Formula & Space group & System & Theory & Remark & Result \\
\hline
δ-Ni$_2$Al$_3$ & P$\bar{3}$m1 & - & TM & - & D(E) averaged from about 0.2 eV below to about 0.2 eV above E$_F$ 0.263 states/eV per atom \\
BaGaO$_3$ & Pm$\bar{3}$m & - & r2SCAN meta-GGA & - & D(E) averaged from about 0.2 eV below to about 0.2 eV above E$_F$ 1.124 states/eV per atom; polycrystalline shear modulus in the Voigt-Reuss-Hill approximation 47.51 GPa; polycrystalline Young's modulus (Hill) 128.4 GPa; elastic constant C$_{11}$ 221.1 GPa; elastic constant C$_{12}$ 104.9 GPa; elastic constant C$_{44}$ 41.51 GPa \\
LaNiO3 & Pm-3m & - & r2SCAN meta-GGA & doubtful & D(E) averaged from about 0.2 eV below to about 0.2 eV above E$_F$ 0.235 states/eV per atom \\
LuNb$_2$Al$_4$ & I4/mmm & +3% equibiaxial strain in (001) & optB88-vdW & - & D(E) averaged from about 0.2 eV below to about 0.2 eV above E$_F$ 0.564 states/eV per atom \\
Ba$_5$In & P4/mmm & under uniaxial strain of +2% in the [100] direction, other dimensions fixed & DFT (PBEsol) & - & D(E) averaged from about 0.2 eV below to about 0.2 eV above E$_F$ 1.521 states/eV per atom; elastic strain energy 1.480 meV per atom; uniaxial stress σ (positive in tension) 0.494 GPa \\
VCr$_7$ & I4/mmm & P = 2 GPa & HSE06 hybrid DFT & - & D(E) averaged from about 0.2 eV below to about 0.2 eV above E$_F$ 0.426 states/eV per atom \\
TaCo & P4/mmm & - & DFT-LDA & not the ground state & D(E) averaged from about 0.2 eV below to about 0.2 eV above E$_F$ 1.570 states/eV per atom; average band velocity magnitude at E$_F$ 3.400 10⁵ m/s; DOS spin polarization near E$_F$ -7.80 %; highest spin moment of any atom 0.202 Bohr magnetons \\
Ti$_4$SnC$_2$Se & P$\bar{6}$m2 & - & rev-vdW-DF2 & - & D(E) averaged from about 0.2 eV below to about 0.2 eV above E$_F$ 0.462 states/eV per atom \\
TiCo & Pm-3m & -3.6% uniaxial strain along [111], other dimensions held & DFT (PBEsol) & - & D(E) averaged from about 0.2 eV below to about 0.2 eV above E$_F$ 1.194 states/eV per atom; average band velocity magnitude at E$_F$ 3.289 10⁵ m/s; DOS spin polarization near E$_F$ 3.40 %; E$_{MAE}$ (easy axis > 0) 0.001 meV per atom; MCA energy density (+ easy axis, − easy plane) 0.016 MJ/m³; orbital magnetic moment μ$_L$ of the most magnetic species 0.021 Bohr magnetons \\
CaScAg2Ge2 & P-3m1 & - & AM05 & - & D(E) averaged from about 0.2 eV below to about 0.2 eV above E$_F$ 0.421 states/eV per atom \\
PtCu$_2$ & C2/m & P = 16 GPa & WC & - & D(E) averaged from about 0.2 eV below to about 0.2 eV above E$_F$ 0.411 states/eV per atom \\
CaScSb$_2$ & I4/mmm & +1.2% equibiaxial strain in (001) & r2SCAN meta-GGA & - & D(E) averaged from about 0.2 eV below to about 0.2 eV above E$_F$ 0.679 states/eV per atom; elastic strain energy 2.195 meV per atom; average in-plane normal stress (+ tensile, − compressive) 1.074 GPa \\
Mn$_2$Ni$_4$SiGe & P4/mmm & - & PBEsol+SOC & - & D(E) averaged from about 0.2 eV below to about 0.2 eV above E$_F$ 0.740 states/eV per atom; highest spin moment of any atom 3.219 Bohr magnetons; largest absolute orbital contribution to an atom's magnetic moment 0.019 Bohr magnetons \\
Ni2CuSn2 & P3m1 & - & OFR2 & - & D(E) averaged from about 0.2 eV below to about 0.2 eV above E$_F$ 0.353 states/eV per atom \\
Ag$_2$S$_3$ & Immm & - & r2SCAN+SOC & - & D(E) averaged from about 0.2 eV below to about 0.2 eV above E$_F$ 0.393 states/eV per atom \\
YPo & P6$_3$/mmc & - & N12 & - & D(E) averaged from about 0.2 eV below to about 0.2 eV above E$_F$ 0.754 states/eV per atom; polycrystalline shear modulus in the Voigt-Reuss-Hill approximation 24.47 GPa; polycrystalline Young's modulus (Hill) 63.87 GPa; elastic constant C$_{11}$ 77.34 GPa; elastic constant C$_{12}$ 38.00 GPa; elastic constant C$_{13}$ 44.09 GPa \\
FeCo$_4$Zn$_5$ & P4/mmm & - & r2SCAN meta-GGA & - & D(E) averaged from about 0.2 eV below to about 0.2 eV above E$_F$ 0.672 states/eV per atom; DOS spin polarization near E$_F$ -57.00 %; highest spin moment of any atom 2.673 Bohr magnetons \\
Ca$_5$Ga$_4$Ge & P4/mmm & - & r2SCAN+rVV10 & - & D(E) averaged from about 0.2 eV below to about 0.2 eV above E$_F$ 0.422 states/eV per atom \\
TiV4Cr & F-43m & - & DFT (PBEsol) & - & D(E) averaged from about 0.2 eV below to about 0.2 eV above E$_F$ 1.528 states/eV per atom; polycrystalline shear modulus in the Voigt-Reuss-Hill approximation 32.44 GPa; polycrystalline Young's modulus (Hill) 91.91 GPa; elastic constant C$_{11}$ 234.6 GPa; elastic constant C$_{12}$ 158.8 GPa; elastic constant C$_{44}$ 29.22 GPa \\
Zr4Ti2WBi & Amm2 & - & r2SCAN+SOC & - & D(E) averaged from about 0.2 eV below to about 0.2 eV above E$_F$ 0.782 states/eV per atom \\
La2Li3AlPb4 & P-4m2 & - & HSE06 hybrid DFT & - & D(E) averaged from about 0.2 eV below to about 0.2 eV above E$_F$ 0.096 states/eV per atom \\
Hf$_3$ZrN$_2$Te$_2$ & P3m1 & - & DFT (PBEsol) & - & D(E) averaged from about 0.2 eV below to about 0.2 eV above E$_F$ 0.418 states/eV per atom; polycrystalline shear modulus in the Voigt-Reuss-Hill approximation 85.29 GPa; polycrystalline Young's modulus (Hill) 216.3 GPa; elastic constant C$_{11}$ 251.6 GPa; elastic constant C$_{12}$ 87.58 GPa; elastic constant C$_{13}$ 112.0 GPa \\
Zr3NbIn2C2 & P3m1 & - & HSE06 hybrid DFT & - & D(E) averaged from about 0.2 eV below to about 0.2 eV above E$_F$ 0.283 states/eV per atom \\
BaAgGa3 & I4mm & +2.25% shear strain between [001] and [100] & r2SCAN meta-GGA & - & D(E) averaged from about 0.2 eV below to about 0.2 eV above E$_F$ 0.400 states/eV per atom; elastic strain energy 1.390 meV per atom; shear stress 0.804 GPa \\